First-principles data

We ran SOGGA on the (100) Ti₃Ru₄Al surface (I4/mmm) (10.7 Å film) and found that its work function is 4.56 eV.
We ran HISS on the (100) surface of Co2B (I4/mcm) (7.4 Å film) (remark: doubtful) and found that its work function is 3.48 eV.
We ran DFT (LDA) on the (110) Sc₄PS₄ surface (I4/m) (11.5 Å film) and found that its work function is 4.00 eV.
When the (010) FeNiB₂ surface (P2₁/m) (7.5 Å film) is calculated with DFT-PBEsol, the work function is 5.17 eV.
We ran DFT (r2SCAN) on the (010) W₅Ag surface (Cmmm) (13.9 Å film) and found that its work function is 4.33 eV.
We ran hybrid DFT (HSE06) on the (010) InSbTe₄ surface (C2/m) (8.6 Å film) and found that its work function is 5.00 eV.
We ran PBEsol+SOC on the (110) LaUAs₂ surface (P4/mmm) (5.9 Å film) and found that its work function is 3.37 eV.
When the (110) surface of VSnO4 (I41md) (4.6 Å film) is calculated with DFT (r2SCAN) (remark: doubtful), the work function is 5.62 eV.